Simulation summary

Within HSE06 ΔSCF on r2SCAN geometries, the metal atom (of those within 4 Å) whose 1s level changes most at interstitial H (charge +1) in amorphous InGaZnO4 (cooled at 3 K/ps) (remark: not checked against measurements; a learned potential made the glass; without the cell's charged background, about 0.2 eV higher per unit of positive charge; most sites include a lasting rearrangement of the glass) is found to have an average Zn 2p binding energy shift for 7 sites occupied by Zn, with respect to the Zn average in the defect-free film of 0.22 eV, a ΔE$_B$(Zn 2p) relative to the Zn average in the defect-free film (minimum of 7 Zn sites) of -0.21 eV and a Zn 2p chemical shift with respect to the average Zn 2p binding energy in the defect-free film, highest of 7 sites where that atom is zinc of 0.73 eV. Within r2SCAN ΔSCF, the nearest metal to an H on metal at an O vacancy holding one H (charge -1; with two electrons trapped on metals) in amorphous Ga-Zn oxide (Ga:Zn = 5:1) (remark: not checked against measurements; a learned potential made the glass; without the cell's charged background, about 0.2 eV higher per unit of positive charge) is found to have an average Zn 2p binding energy shift for 4 sites occupied by Zn, with respect to the Zn average in the defect-free film of 0.09 eV, a ΔE$_B$(Zn 2p) relative to the Zn average in the defect-free film (minimum of 4 Zn sites) of -0.21 eV and a Zn 2p chemical shift with respect to the average Zn 2p binding energy in the defect-free film, highest of 4 sites where that atom is zinc of 0.20 eV. A Zn atom (neighbours O at 1.98, 1.99 and 2.01 Å; H at 1.76 Å; nearest metal Zn at 2.96 Å; 1.76 Å from the defect) at an O vacancy holding two H (charge +2; as one H on metal and a hydroxyl; the missing O was bonded to 1 In and 3 Zn; nearest metals Zn at 1.9 Å, Zn at 2.0 Å, In at 2.2 Å, Zn at 2.2 Å and Zn at 2.8 Å) in amorphous In-Zn mixed oxide with a molar In-to-Zn ratio of 1:2 was studied in HSE06 ΔSCF on r2SCAN geometries (remark: not checked against measurements; a learned potential made the glass; without the cell's charged background, about 0.2 eV higher per unit of positive charge), where its zinc 2p core-level binding energy minus its mean value in the film without defects equals 0.58 eV. A Ti$_\text{Zn}$ center in cubic ZnS (charge +2, atom: Zn with 4 S at 2.30 to 2.46 Å, 3.9 Å from the defect) was studied in r2SCAN ΔSCF (remark: such values missed their lab check, which had only other elements), where its Zn 2p core-electron binding energy shift (ΔCEBE) relative to the pristine lattice equals 0.85 eV, its initial-state term of ΔE$_B$(Zn 2p) (defective minus perfect crystal) equals 0.89 eV and its final-state contribution to the Zn 2p core-level shift relative to the perfect crystal equals -0.04 eV.